Computed values

orthorhombic Th-Al compound ThAl (space group Cmcm, No. 63), +2.4% uniaxial strain along [100] by r²SCAN -> maximum first-shell Th–neighbour separation r_max 3.348 angstrom, mean lateral strain ε_lat -0.683 %
thorutite (ThTi2O6), +1% uniaxial strain along [001] by r²SCAN -> maximum first-shell Th–neighbour separation r_max 2.348 angstrom, mean lateral strain ε_lat -0.228 %